{"compound": "Y3AlC3(101) surface", "space_group": "Pmma", "system": "C termination above C", "method": "r2SCAN+rVV10", "work function [eV]": 4.28}